Computed values

| compound | space group | system | functional | E<sub>vac</sub> − E<sub>CBM</sub> [eV] |
|---|---|---|---|---|
| Ge<sub>4</sub>SeS<sub>3</sub> | Pm, #6 | (001) slab, outermost layer S, subsurface Ge, Ge and Se, from the bulk band edges | r²SCAN+rVV10 | 4.36 |
| RbScCr2O8 | P-3m1 | (10-10) surface, ending in O (out of CrO2) over CrO (out of CrO2) and 2 O, from the bulk band edges | HSE06 | 6.06 |
| BeGeAsP | Cc | (010) surface, ending in BeP over GeAs, from the bulk band edges | r2SCAN | 4.37 |
| C<sub>12</sub>H<sub>16</sub>CuN<sub>4</sub>O<sub>4</sub> | P2<sub>1</sub>/c, #14 | (011) slab, outermost layer H, subsurface 4 H (out of CH<sub>4</sub>), C (out of CH<sub>4</sub>) and C<sub>2</sub>H, from the bulk band edges | r²SCAN+rVV10 | 2.65 |
| MgB7 | Imma | (010) surface, ending in 2 Mg over B, from the bulk band edges | HSE06 | 2.43 |
| CuZn<sub>2</sub>InSe<sub>4</sub> (copper zinc indium selenide) | I-42m, #121 | (001) slab, outermost layer half a layer of Zn, subsurface 2 Se, from the bulk band edges | r2SCAN | 4.25 |
| CoGa<sub>2</sub>F<sub>9</sub> (cobalt gallium fluoride) | C2/m, #12 | (100) slab, outermost layer half a layer of F, subsurface Ga, from the bulk band edges | HSE06 | 7.56 |
| Ba3MgGeN4 | Pnna | (001) surface, ending in 3 Ba over 2 N, from the bulk band edges | HSE06 | -0.02 |
| BiInO<sub>3</sub> (bismuth indium oxide) | C2/c, #15 | (11-1) slab, outermost layer O, subsurface BiO<sub>2</sub>, from the bulk band edges | r2SCAN | 3.56 |
| gamma-CuMoO<sub>4</sub> | - | (010) slab, outermost layer O, subsurface MoO, Cu, O, O and O, from the bulk band edges | HSE06 | 4.90 |
| chalcopyrite Ga<sub>2</sub>SbAs | - | (101) slab, outermost layer half a layer of Sb, subsurface Ga, from the bulk band edges | HSE06 | 3.60 |
| RbNaLi<sub>6</sub>Si<sub>2</sub>O<sub>8</sub> | C2/m, #12 | (20-3) slab, outermost layer Li (out of Li<sub>2</sub>Si), subsurface Rb<sub>0.5</sub>O<sub>2</sub> (out of RbNaLi<sub>2</sub>O<sub>6</sub>), O, LiSi (out of Li<sub>2</sub>Si), Li (out of Li<sub>2</sub>Si), Rb<sub>0.5</sub>NaLi<sub>2</sub>O<sub>4</sub> (out of RbNaLi<sub>2</sub>O<sub>6</sub>), O, LiSi (out of Li<sub>2</sub>Si) and Li<sub>2</sub>Si, from the bulk band edges | HSE06 | -0.81 |